The reaction Si-H + HBr → Si-Br + H2 of one molecule with one Si-H bond in hydrogenated amorphous silicon carbonitride (SiCN:H) with 21% H (modelled as Si46N32C26H28) (lowest found in a search over such bonds) was studied in r2SCAN+rVV10 (remark: this method missed its lab check on reaction energies; the glass is a bond-switching model; this glass's gap and easiest reactions may be those of defects), where its reaction energy (relative to the gas-phase molecule and pristine glass, by-product in the gas phase, negative if exothermic) equals -1.18 eV. Lu_{Hf}-Sc_{Hf} in monoclinic HfO2 (charge -1, spin 1/2, about C1 symmetry, nucleus: O with 1 Sc at 2.10 Å, 1 Hf at 2.20 Å and 1 Lu at 2.24 Å, with the most spin) was studied in HSE06 (remark: this charge is never the stable one), where its net p-electron spin within the atom's projector augmented-wave sphere equals 0.668 electrons. The reaction O(surface) + Cl2(g) → 2 Cl(surface) + 1/2 O2(g) on initially bare tetragonal SrTiO3(001), TiO2-ended, after replacing 7.4 O per nm² by 2 Cl each (1.21 nm² cell) was studied in HSE06//r2SCAN+rVV10 (remark: not checked against measurements; a rebuilt layer, which a real surface needn't reach), where its mean reaction energy between zero coverage and this coverage equals -0.49 eV. An O atom (neighbours Ga at 1.83 Å (which has 4 O), In at 2.06 Å (5 O), In at 2.15 Å (5 O)) in amorphous In-Ga oxide (In:Ga = 1:2) (defect-free, quenched sample 5, 1 eV broadening, energy scale calibrated to ZnO's measured peak) was studied in LAK with a full core hole on r2SCAN geometries (remark: such values missed their lab check; a learned potential made the glass), where its oxygen K-edge XAS onset (0.25 Mb cross-section threshold) equals 531.99 eV, its center of mass of the O K-edge XAS spectrum between 528 and 548 eV equals 538.57 eV, its position of the 1st of 3 absorption peaks at the O K edge equals 533.4 eV, its absorption peak position E_peak at the O K edge (peak 2 of 3) equals 536.6 eV and its O K-edge XAS peak energy E_peak (3rd of 3) equals 544.6 eV. Cleavage through a sheet of Mo on Ti sites in the (100) plane of TiN (space group Fm-3m, #225) (2.79 Mo/nm² (1 per 4 in-plane primitive cells), charge-neutral cell, cleaved between planes 2.12 Å apart, Ti and N in the outermost layer of both faces) was studied in r2SCAN+rVV10 on r2SCAN geometries (remark: not checked against measurements), where its segregation energy per Mo atom from the bulk to the relaxed fracture surface (negative for an embrittler) equals -0.04 eV, its relative change in relaxed cleavage energy compared with the pristine crystal equals -0.5 % and its relaxed work of separation W_sep (both surfaces combined) equals 3.56 J/m^2. Within PW6B95-D3(BJ)//ωB97X-D3(BJ), the reactant complex of the gas-phase protolysis MgCp2 + N2H4 → Mg(NH2NH)Cp + CpH (singlet state) (remark: not checked against measurements) is found to have a relative enthalpy at 298 K (vs. separated reactants) of -40.8 kJ mol⁻¹. Hf_{Al}-Zn_{Al} in wurtzite AlN (space group P63mc, #186) (charge-state-specific ground-state geometry) was studied in HSE06 (remark: not checked against measurements), where its relaxation volume in charge state -1 with the Fermi level at the valence band maximum equals 13.3 Å³, its relaxation volume for q = -1, EF at the CBM equals 6.3 Å³, its formation energy shift per percent of tensile biaxial (001) strain, q = -1, at EF = EV equals -401 meV/%, its dE_f/dε for uniaxial stress ∥ [100] (ε > 0 in tension, q = -1, EF = E_VBM, min. over orientations) equals -143 meV/% and its strain coefficient of the formation energy (tension positive) for uniaxial loading along [100] with free lateral relaxation, most positive over orientations, charge -1, Fermi level at EV equals -141 meV/%. the gas-phase oxidative addition Ir(hfac)(CO) + N2H4 → Ir(hfac)(NH2)2(CO) (hfac: hexafluoroacetylacetonate) was studied in PW6B95-D3(BJ)//ωB97X-D3(BJ) (remark: the same calculation in ωB97M-V missed its lab check on transition metals' reaction enthalpies), where its reaction enthalpy ΔHr (298 K) equals -217.6 kJ mol⁻¹. Within HSE06-D3(BJ)//r2SCAN+rVV10, the etch step (*N)2(*NH)SiF + HF(g) → (*N)(*NH)SiF2 + *NH (HF breaking the Si-N back bond (to *N)) on a-Si3N4 with 4.3 NH2/nm² and 4.3 NH/nm² (1.16 nm² slab cell, reaction at the Si with starting bonds of 1.61 Å to F and 1.70, 1.78 and 1.82 Å to N, of which the 1.78 Å one is cleaved) (remark: not checked against measurements; its edge-sharing tetrahedra may be unusually reactive; one patch of a glass that a learned potential made; one site of one small amorphous model; the surface is metastable, as it has a lower form) is found to have an energy of the product state with respect to the non-interacting reactants of -1.32 eV. A free-standing 0.57 nm thick (001) film of TaP (space group I41md, #109) (asymmetric slab of 4 atomic layers, ordered O adlayer (9 atoms/nm²) on the Ta-terminated top surface, 300 K, transport along the lower-conductivity in-plane <100> direction) was studied in RPBE on rescaled r2SCAN geometries (remark: not checked against measurements), where its G_ball/W equals 2.91 G₀/nm, its ballistic Landauer conductance per cross-sectional area G/A equals 0.393 ×10¹⁵ S/m², its (G_bal/A)/(G_bal/A)_bulk equals 7.78 and its conductivity normalised by its bulk value at the same constant τ equals 6.86. the entrance-channel complex of the protolysis WBr5(g) + (CH3)2NNH2(g) → W(CH3N(CH3)NH)Br4(g) + HBr(g) (doublet state) was studied in r2SCAN-D4//ωB97X-D3(BJ) (remark: not checked against measurements; strong spin-orbit coupling is left out), where its relative enthalpy at 298 K (vs. separated reactants) equals -102.5 kJ mol⁻¹. a shorted Hf0.5Zr0.5O2 FeCAP (Pca21 phase, (001) orientation) with RuAl(110) on both sides (8 cation planes thick, ordered alloy, CsCl-type RuAl strained to fit the film, abrupt single-domain model, polarization counted from cubic fluorite, with 1/2 H added for each outermost cation at its top interface, at the bottom electrode) was studied in TASK on r2SCAN+rVV10 geometries (remark: the same calculation in r2SCAN+rVV10 missed its lab check; includes any change in the interface's bonding), where its ΔΦB for electrons (P away from electrode − P toward electrode) equals -0.06 eV. Within HSE06-D3(BJ)//r2SCAN+rVV10 with a CCSD(T) cluster correction, the etch step (*O)3SiCl + HF(g) + H2O(g) → (*O)2SiClF + *OH + H2O(g) (HF breaking the Si-O back bond, with H2O as the proton's relay) on α-cristobalite SiO2(101) with a surface Cl concentration of 4.9 × 10¹⁴ atoms/cm² (lateral cell size: 1.63 nm²) (remark: not checked against measurements; a better way to the gas may need less; the product is barely a minimum) is found to have an E_des of the gaseous product of 0.31 eV. Within PBEsol ΔSCF on r2SCAN+rVV10 geometries, an O atom (in C5H7O2; bonded to C, and to 3 W of the surface) of the adsorbed product of the step Cu(acac)2 → Cu(acac)* + acac* on bare (110)-oriented tungsten surface (coverage 0.88 × 10¹⁴ cm⁻²) (remark: not checked against measurements; the product may have lower forms) is found to have an O 1s BE shift from O with 2 bonded H neighbors in H2O vapor (WF of the adsorbate-free surface added) of -2.61 eV. Within RPBE//rev-vdW-DF2, CHCHO/Ir(100) (remark: the same calculation in rev-vdW-DF2 missed its lab check) is found to have a formation energy relative to CH4(g), H2O(g) and H2(g) of 2.69 eV. Within HSE06 ΔSCF on r2SCAN+rVV10 geometries, a Si atom (in Cl3Si; bonded to 3 Cl, and to O of the surface) of reacted SiHCl3 (split into Cl3HOSi (with OH from the slab, with no bond to the surface) and H (on Ge)) on Ge(100)-(2×1), with one OH and one H on each dimer, and every OH on the same side of the row (coverage 0.78 per nm²) (remark: its lab check passed, but had no case like this; other products may be lower) is found to have a Si 2p3/2 core-level binding energy (CLBE, from the surface's pre-adsorption vacuum level, aligned to one measured peak) of 108.41 eV.